Computed values

Compound  Space group  System  Theory  Remark  Surface energy [J/m2]
(101̄0)-oriented MgCu₂In surface  #194  11.3 Å slab  PET-OMAD-S (machine-learned potential)  -  1.40
Ti8ZnSb2  C2/m  (100) surface, 13.5 Å film  PBEsol  -  1.48
(101)-oriented W₂Co surface  #140  9.2 Å slab  EAM (force field)  -  2.67
(001)-oriented HgPb₂Br₄ surface  #12  21.7 Å slab  LDA  doubtful: it includes the strain energy of another functional's geometry  0.25